r2SCAN meta-GGA predicts that an O atom (bonded to 2 In and 1 Ga; 2.68 Å from the defect) at an O vacancy (charge +2; the missing O was bonded to 2 In and 2 Ga; nearest metals Ga at 2.2 Å, In at 2.3 Å, In at 2.5 Å, Ga at 2.8 Å and Zn at 3.3 Å) in amorphous In-Ga-Zn oxide (In:Ga:Zn = 4:1:1) (remark: such values missed their lab check; a learned potential made the glass; includes a lasting rearrangement of the glass) has an oxygen-17 quadrupolar coupling C_Q of 3.26 MHz and an EFG tensor asymmetry of 0.49. HSE06 on r2SCAN geometries gives an O atom (bonded to 3 In and 1 Zn; 2.77 Å from the defect) at an O vacancy holding one H (charge +1; as H on metal; the missing O was bonded to 3 In and 1 Zn; nearest metals In at 2.0 Å, In at 2.2 Å, Zn at 2.2 Å, In at 2.7 Å and In at 3.5 Å) in amorphous In-Ga-Zn oxide (In:Ga:Zn = 5:1:3) (remark: such values missed their lab check; a learned potential made the glass) an oxygen-17 quadrupolar coupling C_Q of -3.01 MHz. HSE06 on r2SCAN geometries gives an O atom (neighbours Ga at 1.89 Å (which has 4 O), Zn at 2.06 Å (4 O), In at 2.11 Å (5 O), In at 2.54 Å (6 O); 3.25 Å from the defect) at interstitial H (charge -1; as H on metal; nearest metals Zn at 1.5 Å, Ga at 2.1 Å, In at 3.3 Å, Zn at 3.4 Å and Ga at 3.5 Å) in amorphous phase of In-Ga-Zn-O with 1:2:1 cation stoichiometry (remark: such values missed their lab check; a learned potential made the glass; usually not the lowest form at this charge; includes a lasting rearrangement of the glass) an oxygen-17 quadrupolar coupling C_Q of 3.62 MHz and an EFG tensor asymmetry of 0.56. LAK on r2SCAN geometries gives an O atom (bonded to 1 In, 1 Ga and 1 Zn; 2.94 Å from the defect) at interstitial H (charge -1; as a hydroxyl; nearest metals Ga at 2.5 Å, Zn at 2.8 Å, In at 2.9 Å, Ga at 3.0 Å and Zn at 3.3 Å) in amorphous phase of In-Ga-Zn-O with 1:1:2 cation stoichiometry (remark: such values missed their lab check; a learned potential made the glass; metals trap two of the electrons, and in HSE06 such forms are almost never as stable as charge +1; includes a lasting rearrangement of the glass) an oxygen-17 quadrupolar coupling C_Q of 5.10 MHz. LAK on r2SCAN geometries gives an O atom (bonded to 1 In, 1 Ga and 1 Zn; 2.71 Å from the defect) at an O vacancy holding one H (charge -1; as H on metal; the missing O was bonded to 1 In and 2 Ga; nearest metals Ga at 1.6 Å, In at 1.6 Å, Ga at 2.2 Å, In at 3.1 Å and Ga at 3.6 Å) in amorphous InGaZnO4 (cooled at 3 K/ps) (remark: such values missed their lab check; a learned potential made the glass; metals trap two of the electrons, and in HSE06 such forms are almost never as stable as charge +1) an oxygen-17 quadrupolar coupling C_Q of 4.03 MHz. HSE06 on r2SCAN geometries predicts that an O atom (bonded to 1 In and 2 Ga; 3.18 Å from the defect) at interstitial H (charge +1; as a hydroxyl; nearest metals Ga at 2.4 Å, In at 2.7 Å, Ga at 2.8 Å, In at 2.9 Å and In at 3.1 Å) in amorphous In-Ga oxide (In:Ga = 1:1) (remark: such values missed their lab check; a learned potential made the glass; includes a lasting rearrangement of the glass) has an oxygen-17 quadrupolar coupling C_Q of 4.14 MHz. LAK on r2SCAN geometries gives an O atom (neighbours Zn at 1.90 Å (which has 4 O), Zn at 1.97 Å (4 O), Zn at 2.00 Å (4 O), Zn at 2.09 Å (5 O); 3.06 Å from the defect) at an O vacancy holding one H (charge -1; as H on metal; the missing O was bonded to 2 Ga and 2 Zn; nearest metals Ga at 1.3 Å, Zn at 1.8 Å, Zn at 2.0 Å, Zn at 3.1 Å and Ga at 3.6 Å) in amorphous In-Ga-Zn oxide (In:Ga:Zn = 1:3:6) (remark: such values missed their lab check; a learned potential made the glass; metals trap two of the electrons, and in HSE06 such forms are almost never as stable as charge +1; includes a lasting rearrangement of the glass) an oxygen-17 quadrupolar coupling C_Q of 1.98 MHz and an EFG tensor asymmetry of 0.15. LAK on r2SCAN geometries gives an O atom (bonded to 2 In and 2 Zn at 1.90 to 2.29 Å) in amorphous phase of In-Ga-Zn-O with 2:1:2 cation stoichiometry (defect-free, quenched sample 1) (remark: such values missed their lab check; a learned potential made the glass) an oxygen-17 quadrupolar coupling C_Q of 1.93 MHz. r2SCAN meta-GGA predicts that an O atom (bonded to 2 In and 1 Zn; 2.80 Å from the defect) at an O vacancy holding two H (charge +2; as one H on metal and a hydroxyl; the missing O was bonded to 2 In and 1 Ga; nearest metals Ga at 1.8 Å, In at 2.2 Å, In at 2.4 Å, Ga at 3.4 Å and Zn at 3.5 Å) in amorphous In-Ga-Zn oxide (In:Ga:Zn = 3:1:2) (remark: such values missed their lab check; a learned potential made the glass) has an oxygen-17 quadrupolar coupling C_Q of 5.14 MHz and an EFG tensor asymmetry of 0.74. r2SCAN meta-GGA predicts that an O atom (bonded to 4 In; 3.73 Å from the defect) at interstitial H (charge -1; as a hydroxyl; nearest metals In at 2.6 Å, In at 2.7 Å, In at 2.7 Å, In at 3.2 Å and In at 3.2 Å) in a-In2O3 (remark: such values missed their lab check; a learned potential made the glass; it may ionize in a larger cell; metals trap two of the electrons, and in HSE06 such forms are almost never as stable as charge +1; includes a lasting rearrangement of the glass) has an oxygen-17 quadrupolar coupling C_Q of 1.55 MHz and an EFG tensor asymmetry of 0.87. r2SCAN meta-GGA predicts that an O atom (bonded to 4 Zn; 3.71 Å from the defect) at an O vacancy holding one H (charge -1; as H on metal; the missing O was bonded to 3 In and 1 Zn; nearest metals In at 1.7 Å, In at 2.3 Å, In at 2.5 Å, In at 2.5 Å and Zn at 3.5 Å) in amorphous In-Zn oxide (In:Zn = 1:1) (remark: such values missed their lab check; a learned potential made the glass; it may ionize in a larger cell; metals trap two of the electrons, and in HSE06 such forms are almost never as stable as charge +1; the sign means little, as η is near 1) has an oxygen-17 quadrupolar coupling C_Q of 2.25 MHz and an EFG tensor asymmetry of 0.96. HSE06 on r2SCAN geometries predicts that an O atom (bonded to 1 In, 1 Ga and 2 Zn; to 1 Ga and 2 Zn without the defect; 3.06 Å from the defect) at interstitial H (charge +1; as a hydroxyl; nearest metals Zn at 2.3 Å, Zn at 2.5 Å, In at 2.7 Å, Ga at 2.9 Å and Ga at 3.0 Å) in amorphous phase of In-Ga-Zn-O with 2:2:1 cation stoichiometry (remark: such values missed their lab check; a learned potential made the glass; includes a lasting rearrangement of the glass; the sign means little, as η is near 1) has an oxygen-17 quadrupolar coupling C_Q of 2.35 MHz. HSE06 on r2SCAN geometries predicts that an O atom (bonded to 3 In and 1 Ga; to 2 In and 1 Ga without the defect; 3.50 Å from the defect) at an O vacancy holding two H (charge 0; as two H on metals; the missing O was bonded to 2 In, 1 Ga and 1 Zn; nearest metals Ga at 2.2 Å, Zn at 2.2 Å, In at 2.2 Å, In at 2.3 Å and In at 3.6 Å) in amorphous phase of In-Ga-Zn-O with 10:1:1 cation stoichiometry (remark: such values missed their lab check; a learned potential made the glass) has an oxygen-17 quadrupolar coupling C_Q of 3.45 MHz. HSE06 on r2SCAN geometries gives an O atom (bonded to 1 In and 3 Zn; to 4 Zn without the defect; 3.23 Å from the defect) at an O vacancy holding two H (charge +2; as one H on metal and a hydroxyl; the missing O was bonded to 1 In and 3 Zn; nearest metals Zn at 1.9 Å, Zn at 1.9 Å, In at 2.4 Å, Zn at 2.5 Å and Zn at 3.0 Å) in indium zinc oxide (amorphous, 1 In per 3 Zn) (remark: such values missed their lab check; a learned potential made the glass) an oxygen-17 quadrupolar coupling C_Q of -2.25 MHz. r2SCAN meta-GGA predicts that an O atom (bonded to 4 Zn; 2.54 Å from the defect) at an O vacancy (charge +2; the missing O was bonded to 2 In and 2 Zn; nearest metals Zn at 2.3 Å, In at 2.4 Å, Zn at 2.5 Å, In at 2.6 Å and Zn at 3.0 Å) in amorphous phase of In-Ga-Zn-O with 5:1:6 cation stoichiometry (remark: such values missed their lab check; a learned potential made the glass) has an oxygen-17 quadrupolar coupling C_Q of 1.91 MHz and an EFG tensor asymmetry of 0.69. HSE06 on r2SCAN geometries gives an O atom (bonded to 3 Ga; 3.87 Å from the defect) (the lower in coupling of 2 such) at an O vacancy holding two H (charge +2; as one H on metal and a hydroxyl; the missing O was bonded to 3 Ga; nearest metals Ga at 1.8 Å, Ga at 1.9 Å, Ga at 2.2 Å, Ga at 3.4 Å and Ga at 3.7 Å) in gallium zinc oxide (amorphous, 5 Ga per 1 Zn) (remark: such values missed their lab check; a learned potential made the glass) an oxygen-17 quadrupolar coupling C_Q of 5.57 MHz. LAK on r2SCAN geometries gives an O atom (bonded to 2 In and 1 Zn at 1.92 to 2.12 Å) in amorphous phase of In-Ga-Zn-O with 4:2:3 cation stoichiometry (defect-free, quenched sample 6) (remark: such values missed their lab check; a learned potential made the glass) an oxygen-17 quadrupolar coupling C_Q of 5.08 MHz. r2SCAN meta-GGA predicts that an O atom (bonded to 3 In; 3.10 Å from the defect) at interstitial H (charge -1; as H on metal; nearest metals Ga at 1.6 Å, In at 2.2 Å, Ga at 3.0 Å, Zn at 3.0 Å and Ga at 3.3 Å) in amorphous phase of In-Ga-Zn-O with 2:3:1 cation stoichiometry (remark: such values missed their lab check; a learned potential made the glass; usually not the lowest form at this charge; includes a lasting rearrangement of the glass) has an oxygen-17 quadrupolar coupling C_Q of 6.21 MHz and an EFG tensor asymmetry of 0.24. HSE06 on r2SCAN geometries predicts that an O atom (bonded to 4 Ga; 2.81 Å from the defect) at interstitial H (charge -1; as a hydroxyl; nearest metals Ga at 2.4 Å, Ga at 2.4 Å, In at 2.5 Å, In at 2.6 Å and Ga at 3.0 Å) in indium gallium oxide (amorphous, 1 In per 5 Ga) (remark: such values missed their lab check; a learned potential made the glass; metals trap two of the electrons, and in HSE06 such forms are almost never as stable as charge +1) has an oxygen-17 quadrupolar coupling C_Q of -3.37 MHz. LAK on r2SCAN geometries gives an O atom (bonded to 1 In and 2 Ga; 3.68 Å from the defect) at interstitial H (charge -1; as a hydroxyl; nearest metals Ga at 2.4 Å, Ga at 2.5 Å, In at 2.6 Å, Ga at 2.7 Å and In at 2.9 Å) in amorphous phase of In-Ga-Zn-O with 1:4:1 cation stoichiometry (remark: such values missed their lab check; a learned potential made the glass; metals trap two of the electrons, and in HSE06 such forms are almost never as stable as charge +1; includes a lasting rearrangement of the glass) an oxygen-17 quadrupolar coupling C_Q of 4.99 MHz. LAK on r2SCAN geometries gives an O atom (bonded to 1 In, 1 Ga and 1 Zn at 1.86 to 2.16 Å) in amorphous phase of In-Ga-Zn-O with 1:3:2 cation stoichiometry (defect-free, quenched sample 3) (remark: such values missed their lab check; a learned potential made the glass) an oxygen-17 quadrupolar coupling C_Q of 4.79 MHz. HSE06 on r2SCAN geometries predicts that an O atom (bonded to 1 In and 3 Zn at 1.98 to 2.12 Å) in amorphous In-Ga-Zn oxide (In:Ga:Zn = 1:1:4) (defect-free, quenched sample 4) (remark: such values missed their lab check; a learned potential made the glass; the sign means little, as η is near 1) has an oxygen-17 quadrupolar coupling C_Q of 1.60 MHz. LAK on r2SCAN geometries predicts that an O atom (bonded to 2 Ga and 2 Zn; to 2 Ga and 1 Zn without the defect; 3.07 Å from the defect) at an O vacancy (charge +2; the missing O was bonded to 2 Ga and 1 Zn; nearest metals Ga at 1.9 Å, Ga at 2.0 Å, Zn at 2.2 Å, Zn at 3.1 Å and Ga at 3.2 Å) in gallium zinc oxide (amorphous, 1 Ga per 1 Zn) (remark: such values missed their lab check; a learned potential made the glass) has an oxygen-17 quadrupolar coupling C_Q of 2.87 MHz. HSE06 on r2SCAN geometries predicts that an O atom (bonded to 3 Ga at 1.83 to 2.22 Å) in amorphous Ga2O3 (defect-free, quenched sample 4) (remark: such values missed their lab check; a learned potential made the glass) has an oxygen-17 quadrupolar coupling C_Q of 5.67 MHz.